{"compound": "InGa2AlSb4", "space_group": "P-42m", "system": "+2% biaxial strain in the (001) plane, other dimensions held", "method": "r²SCAN", "lowest zone-centre optic mode frequency (negative when imaginary) [1/cm]": 51.74}